DFT results

Task: estimate the DFT-r2SCAN result for the V_Al–I complex in cubic rhodium aluminide (space group No. 221) (I next to 8 Rh and 6 Al) (remark: not checked against measurements; the small cell strains the interstitial, raising its energy).
Answer: binding energy of interstitial I to the vacancy (positive if they attract, without zero-point energy) 7.40 eV and binding energy of interstitial I to the vacancy (positive if they attract, with zero-point energy) 7.42 eV